Computed values

At the r2SCAN on r2SCAN+rVV10 geometries level, a surface Co atom (bonded to 7 Si, and to S of the adsorbate; 0.3 Å below the adsorbate-free surface's top heavy atom) beside intact adsorbed H2S on clean CoSi2(111) surface with Si–Co–Si trilayer termination (coverage 0.91 per nm²) (remark: at best metastable, as a reacted form is lower) shows a Co Bader charge (ground state) of -0.66 e and a final-state partial charge on Co from Bader analysis, including the charge of the core hole of -0.46 e.

At the r²SCAN level, Sr on Hf's site next to interstitial H in monoclinic HfO2 (P21/c) (charge -1, C1 symmetry, atom: the defect's H, with 1 O, 1 Hf and 1 Sr as neighbours) shows a highest local vibrational mode (LVM) frequency with only this atom allowed to move of 3509 1/cm, a middle principal Einstein frequency of the atom with the rest of the lattice held fixed of 849 1/cm and a lowest principal Einstein frequency of the atom with the rest of the lattice held fixed of 644 1/cm.

At the r²SCAN level, Al on Mo's site in a stack of amorphous SiO2 between Mo(110) electrodes with 1.8 more O per nm² (in the electrode's outer plane at interface 1, at a site bonded to 6 Mo + 2 O, 8.9×10¹³ per cm²) (remark: one site in one model; includes a wider rearrangement of the stack; only its sign was checked against measurements) shows a ΔΦB,n (> 0 when the effective work function increases) of -0.01 eV.

According to r²SCAN, a Zn atom (bonded to 4 O; to 5 O without the defect; 2.42 Å from the defect) at an O vacancy holding one H (charge -1; as H on metal; the missing O was bonded to 1 In, 2 Ga and 1 Zn; nearest metals Ga at 1.8 Å, Ga at 2.1 Å, In at 2.3 Å, Zn at 2.4 Å and In at 3.7 Å) in amorphous InGaZnO4 (a-InGaZnO4) (remark: not checked against measurements; a learned potential made the glass; metals trap two of the electrons, and in HSE06 such forms are almost never as stable as charge +1; without the cell's charged background, about 0.2 eV higher per unit of positive charge; with the core hole its sign may differ) has an initial-state Zn 1s core-level binding energy shift relative to the Zn average in the defect-free film of -0.02 eV and an initial-state contribution to the Zn 1s binding energy shift, referenced to the same atom with no defect present of 0.26 eV.

At the TASK on r2SCAN geometries level, F-43m SiGe containing 7.3×10²⁰ cm⁻³ of B_Si defects (3.12% of Si sites) (ordered alloy, periodic array of neutral dopants, at the undoped r2SCAN lattice, no spin-orbit coupling) (remark: not checked against measurements) shows a hole Fermi energy measured down from the top of the valence band of 0.328 eV and a conduction band minimum relative to the Fermi level of 1.415 eV.

According to ωB97M-V/C-PCM//B3LYP-D4, the aqueous oxidation of the Si-Si bond of SiH2(OH)-Si(SiH3)2GeH3 (a cluster model of SiGe) by HO2⁻ (3 further explicit waters, etchant at 1 mol/L, multistep oxidation) (remark: this method missed its lab check; the change with temperature is unreliable) has a log₁₀(k_TST/s⁻¹) per bond (80 °C, [etchant] = 1 M) of 9.2.

According to GGA-PBEsol, GaN (wurtzite), Mg content 6.25% and Mo content 2.08% of cation sites (stress-free, one quasi-random Ga44Mg3MoN48 cell) (remark: not checked against measurements) has a √(C33^D/ρ) of 7.71 km/s.

According to r²SCAN, C on O's site next to interstitial H in α-Al2O3 (R-3c) (charge +3, C1 symmetry, atom: the defect's H, with 1 C and 1 Al as neighbours) has a highest local vibrational mode (LVM) frequency with only this atom allowed to move of 3209 1/cm, a middle principal Einstein frequency of the atom with the rest of the lattice held fixed of 1552 1/cm and a lowest principal Einstein frequency of the atom with the rest of the lattice held fixed of 1218 1/cm.